DFT results

* rhombohedral Cu3 Pt1 Sc4 (R-3m, #166): r2SCAN ε_2 at 0.5 eV excluding the intraband (Drude) term 108, ε_2 at 0.75 eV excluding the intraband (Drude) term 40, ε_2 at 1 eV excluding the intraband (Drude) term 18, ε_2 at 1.25 eV excluding the intraband (Drude) term 12, ε_2 at 1.5 eV excluding the intraband (Drude) term 8.9, ε_2 at 2 eV excluding the intraband (Drude) term 6.7
* tetragonal Mo1 Nb1 V2 (P4/mmm, #123): r2SCAN ε_2 at 3 eV excluding the intraband (Drude) term 22, ε_2 at 5 eV excluding the intraband (Drude) term 15